First-principles data

DFT (r2SCAN) gives trigonal ZnRhPuO$_6$ (space group P$\bar{3}$1c) an electron mass (in the ab plane) of 4.4 m_e.

DFT (r2SCAN) predicts that rhombohedral AlCmO$_3$ (space group R$\bar{3}$c) has an electron mass (in the ab plane) of 18 m_e and an electron mass (along c) of 10 m_e.